Calculated properties

Cd2HgMg2S4Se [C2], ordered C2 structure with 61% unlike-atom pairs by DFT (PBEsol) => density of states within about 0.4 eV of the Fermi level 0.135 states/eV per atom, energy relative to the Imm2 order 3.666 meV/atom
SrNiO3 [Pm-3m] by r2SCAN+SOC => density of states within about 0.2 eV of the Fermi level 0.844 states/eV per atom, largest orbital moment on one atom, in size 0.061 μB